DFT results

| crystal | case | functional | remark | result |
|---|---|---|---|---|
| indium gallium oxide (amorphous, 1 In per 1 Ga) | O atom (bonded to 3 Ga; 3.09 Å from the defect) at an O vacancy (charge 0; the missing O was bonded to 2 In and 1 Ga; nearest metals Ga at 1.7 Å, In at 1.9 Å, In at 2.0 Å, Ga at 3.7 Å and In at 3.7 Å) | HSE06 on r2SCAN geometries | such values missed their lab check; a learned potential made the glass; the structure isn't a minimum in HSE06 | ¹⁷O quadrupole coupling constant (C_Q) 6.56 MHz |
| a-In–Ga–Zn–O with cation ratio In:Ga:Zn = 10:1:1 | O atom (bonded to 4 In; 3.45 Å from the defect) at an O vacancy (charge +2; the missing O was bonded to 4 In; nearest metals In at 2.1 Å, In at 2.3 Å, In at 2.7 Å, In at 2.9 Å and In at 3.2 Å) | LAK on r2SCAN geometries | such values missed their lab check; a learned potential made the glass | ¹⁷O quadrupole coupling constant (C_Q) -2.36 MHz |
| a-In–Ga–Zn–O with cation ratio In:Ga:Zn = 3:1:2 | O atom (bonded to 1 In and 2 Ga; 3.11 Å from the defect) at an O vacancy (charge +2; the missing O was bonded to 1 In, 1 Ga and 2 Zn; nearest metals Zn at 2.3 Å, In at 2.7 Å, Zn at 2.7 Å, Ga at 2.9 Å and Ga at 3.3 Å) | HSE06 on r2SCAN geometries | such values missed their lab check; a learned potential made the glass | ¹⁷O quadrupole coupling constant (C_Q) 5.46 MHz |
| a-In–Ga–Zn–O with cation ratio In:Ga:Zn = 5:1:3 | O atom (bonded to 3 In at 2.04 to 2.14 Å), defect-free quenched configuration #4 | DFT-r2SCAN | such values missed their lab check; a learned potential made the glass; the sign means little, as η is near 1 | ¹⁷O quadrupole coupling constant (C_Q) 4.23 MHz; asymmetry ηQ of the quadrupole coupling tensor 0.91 |